With r2SCAN on r2SCAN+rVV10 geometries, we obtain for an O atom (in C2H5OSi; bonded to C and Si) of the adsorbed product of the step O-H* + (O)2Si(OEt)2* → (O)3Si(OEt)* + EtOH (earlier: Si(OEt)4 binds at O-H and loses OEt as EtOH, then the grafted group loses OEt as EtOH to another O-H) on OH-terminated amorphous SiO₂ (4.1 OH nm⁻²) (coverage = 0.69/nm2) (remark: one small patch, and a learned potential made the glass; the surface is metastable, as it has a lower form; the product may have lower forms) an O Bader charge (ground state) of -1.40 e, a Bader atomic charge q(O) in the core-hole final state, hole charge counted of -0.78 e and a number of electrons gained by the adsorbate on core-hole formation from Bader analysis, which overestimates the charge transfer of 0.16. Calculations on a substitutional nickel impurity at the aluminum site in rhombohedral perovskite lanthanum aluminate (net charge +1 e) with r²SCAN yield an average Bader charge of 6 O atoms 1.9 Å from the defect center of -1.29 e, an average Bader charge of 8 La atoms 3.3 Å from the defect center of 2.16 e and an average Bader charge of 2 Al atoms 3.8 Å from the defect center of 2.52 e. Calculations on a surface O atom (bonded to 2 Hf, and to Si of the adsorbate; 0.1 Å below the adsorbate-free surface's top heavy atom) beside reacted trisilylamine (split into H6NSi2 (on Hf) and SiH3 (on O)) on fluorinated monoclinic HfO2(001), with 7.6 bridging F per nm² (coverage 0.95 per nm²) with r2SCAN on r2SCAN+rVV10 geometries (remark: one of several forms of this termination; the surface is metastable, as it has a lower form; other products may be lower) yield an O Bader charge (ground state) of -1.49 e and a Bader atomic charge q(O) in the core-hole final state, hole charge counted of -0.88 e. With r²SCAN, we obtain for a substitutional gallium impurity at the zirconium site paired with a substitutional yttrium impurity at the zirconium site in monoclinic zirconia (charge -2, atom: O with 1 Ga at 1.91 Å, 1 Zr at 2.08 Å and 1 Y at 2.22 Å, 1.9 Å from the defect) a net Bader charge on O in the ground state of -1.33 e and a defect-induced change in the Bader charge on oxygen of -0.03 e. With r2SCAN on r2SCAN+rVV10 geometries, we obtain for a surface O atom (bonded to 2 La, and to Ti of the adsorbate; 0.1 Å below the adsorbate-free surface's top heavy atom) beside the adsorbed product of the step O-H* + Ti(NMe2)4 → O-Ti(NMe2)3* + HNMe2 on hydroxylated (0001) surface of hexagonal La₂O₃ with 10.0 OH groups per nm² (coverage = 0.83/nm2) (remark: one of several forms of this termination; the surface is metastable, as it has a lower form; the product may have lower forms; a little less sure, as it converged slowly) a Bader atomic charge q(O) in the core-hole final state, hole charge counted of -0.77 e. Calculations on a substitutional calcium impurity at the aluminum site paired with a substitutional zirconium impurity at the aluminum site in corundum (alumina) (net charge 0 e) with r²SCAN yield an average Bader charge of 3 O atoms 1.6 Å from the defect center of -1.54 e, an average Bader charge of 3 O atoms 2.8 Å from the defect center of -1.62 e, an average Bader charge of 2 Al atoms 2.9 Å from the defect center of 2.51 e, an average Bader charge of 3 O atoms 3.0 Å from the defect center of -1.56 e, an average Bader charge of 3 Al atoms 3.0 Å from the defect center of 2.51 e and an average Bader charge of 2 O atoms 4.6 Å from the defect center of -1.67 e. Calculations on an O atom (in a molecule with no bond to the surface; bonded to H and O; donating an H bond to N; one of 2 alike) of intact adsorbed H2O2 on β-Si₃N₄(0001) surface with 6.0 NH₂ and 6.0 NH groups per nm² (coverage = 0.67/nm2) with r2SCAN on r2SCAN+rVV10 geometries yield an O Bader charge (ground state) of -0.69 e and a full span of initial-state O 1s XPS shifts within the set of like atoms (highest − lowest) of 0.15 eV. With r2SCAN on r2SCAN+rVV10 geometries, we obtain for a surface O atom (bonded to H and Zn, and to Al of the adsorbate; 0.7 Å above the adsorbate-free surface's top heavy atom) beside reacted AlEt3 (split into C4H10Al (on O) and C2H5 (on Zn)) on (0001)-oriented wurtzite-phase ZnO, surface-hydroxylated to 5.6 bridging OH groups/nm² (coverage = 0.92/nm2) (remark: the slab has an unscreened polarization field; other products may be lower) an O Bader charge (ground state) of -1.45 e and a Bader atomic charge q(O) in the core-hole final state, hole charge counted of -0.89 e.